DFT results

ωB97M-V/SMD//B3LYP-D4 with no outer waters gives [Si(C3H2O4)(OH)3]⁻(aq) (trigonal bipyramidal, singlet, ligand bound by 2 carboxyl O; ligand, in any protonation state: malonate) a min. Wiberg BO for Si–O(carboxyl) of 0.43, a highest Si–O(carboxyl) Wiberg bond order of 0.55, a lowest Si–OH Wiberg bond index of 0.62 and a highest Wiberg bond index (WBI) between Si and a hydroxide ligand of 0.72.